First-principles data

interstitial Cu at the Σ5 (310)[001] symmetric tilt grain boundary in diamond-cubic Si, q = +1, areal solute density of 1 per 0.94 nm²; HSE (remark: not checked against measurements; no finite-size charge correction); minimum segregation energy over all sites, relative to an interstitial site in bulk Si (negative if bound): -0.38 eV